Q: What does HSE06@PBE give for SnGe$_{2}$S$_{2}$O$_{4}$ (space group P1)?
A: The computed energy band gap is 2.94 eV.

Task: estimate the vdW-DF-cx result for a lithium atom occupying a beryllium lattice site (site 3 of 3) in Be$_{5}$Fe$_{2}$Al$_{4}$ (space group C2/m) (1 out of 15) (remark: doubtful: it includes the strain energy of another functional's geometry).
Answer: ΔE$_{sub}$ 1.13 eV

Q: What does DFT (PBEsol) give for WMoC$_{2}$ (11$\bar{2}$0) (space group P$\bar{6}$m2) (7.2 Å slab) (remark: doubtful)?
A: The density of states within about 0.2 eV of the Fermi energy is 0.395 states/eV per atom.

Q: What does LDA (VWN) give for PdCo2 (space group P-3m1)?
A: The total magnetic moment per atom is 1.25 μ_B/atom.

Task: estimate the WC result for a neutral strontium vacancy in Sr$_{4}$Bi$_{3}$ (space group I$\bar{4}$3d) (in the bismuth-rich limit, using a cell of 28 atoms) (remark: doubtful: it includes the strain energy of another functional's geometry).
Answer: defect formation enthalpy ΔH$_{f}$ 1.78 eV

Task: estimate the PET-MAD-S 1.6 (machine-learned potential) result for Se_Te (next to 3 Bi) in GeBiSbTe4 (space group R3m) (substitution level 1/16) (remark: doubtful: it includes the strain energy of another functional's geometry).
Answer: ΔE$_{sub}$ -0.19 eV

Q: What does DFT (PBE) give for In$_{3}$Ga$_{2}$P$_{5}$ (100) (space group I$\bar{4}$m2) (6.1 Å slab)?
A: The ionization energy is 5.16 eV.

Task: estimate the DFT (PBE) result for C substituting for N (next to 3 Mg and 1 Sn) in MgSnN2 (space group R3m) (1 in 14).
Answer: M$_{tot}$ per cell 1.074 μB and largest local magnetic moment (spin contribution) 0.471 μB

Task: estimate the DFT (r2SCAN) result for a sheet of BiSb3Te6.
Answer: electron affinity χ 4.17 eV

Task: estimate the DFT (PBEsol) result for In$_{2}$Ga$_{3}$P$_{2}$As$_{3}$ (010) (space group Imm2) (8.1 Å slab).
Answer: electron affinity χ 4.12 eV

Q: What does DFT (PBE) give for the (110) surface of ZrNF (space group F-43m) (5.5 Å film)?
A: The computed energy band gap is 2.53 eV.

Task: estimate the DFT (r2SCAN) result for an indium atom occupying a tin lattice site (site 2 of 2) in HgZn$_{2}$Sn$_{3}$P$_{6}$ (space group P$\bar{4}$m2) (1 out of 6) (remark: doubtful).
Answer: M$_{tot}$ per cell 0.009 μB and largest local magnetic moment (spin contribution) 0.001 μB

Task: estimate the DFT (PBEsol) result for RuNi$_{2}$Cu$_{2}$ (001) (space group C2/m) (8.1 Å slab).
Answer: E$_{vac}$ − E$_{F}$ 4.53 eV

Task: estimate the PBE+D3 result for KAgBr$_{2}$ (10$\bar{1}$0) (space group P$\bar{3}$m1) (7.3 Å slab).
Answer: computed energy band gap 2.31 eV

Task: estimate the MACE-MPA-0 (machine-learned potential) result for In$_{4}$Ga$_{4}$Se$_{6}$TeS (space group Amm2).
Answer: E$_{form}$ -0.48 eV atom⁻¹

Q: What does PBE+D3(BJ) give for a neutral tantalum vacancy in TaMoSSe$_{3}$ (space group P3m1) (supercell size: 24 atoms, reference: pure elements)?
A: The defect formation enthalpy ΔH$_{f}$ is 3.83 eV.

Q: What does r2SCAN+SOC give for a (100) film of IrO2 (about 9 Å thick)?
A: The density of states within about 0.2 eV of the Fermi energy is 0.605 states/eV per atom.

Q: What does DFT (PBE) give for Sr$_{4}$PdPb (100) (space group Pmn2$_{1}$) (5.3 Å slab)?
A: The density of states within about 0.2 eV of the Fermi energy is 0.831 states/eV per atom.

Q: What does DFT (PBE) give for rocksalt lanthanum monoselenide (001) (18.3 Å slab)?
A: The mean nearest-neighbour distance is 2.996 Å, the vertical distance between the film's topmost and bottommost nuclei is 15.62 Å and the shortest interatomic contact is 2.905 Å.

Q: What does DFT (PBEsol) give for a neutral aluminum vacancy (next to 1 As, 1 P and 2 Sb) in Al$_{3}$PAsSb (space group Cm) (supercell size: 54 atoms, reference: pure elements) (remark: doubtful)?
A: The defect formation enthalpy ΔH$_{f}$ is 2.69 eV.

Q: What does PET-OMAD-S+D3(BJ) (machine-learned potential) give for a neutral H interstitial in TlGaSe2 (space group P-6m2) (32-atom cell, from the pure elements)?
A: The defect formation enthalpy ΔH$_{f}$ is 0.69 eV.

Task: estimate the HSE06@PBE result for In$_{4}$GaP$_{5}$ (space group Imm2).
Answer: computed energy band gap 1.52 eV
Measurements on Ga0.2In0.8P (alloy, F-43m) find a band gap of 1.54 eV (single crystal, 300 K, direct, absorption).

Task: estimate the DFT (PBE) result for TiGeO$_{4}$ (space group Cmmm).
Answer: CBM effective mass 0.53 mₑ

Q: What does DFT (PBEsol) give for scheelite-type potassium pertechnetate?
A: The static relative permittivity is 5.8.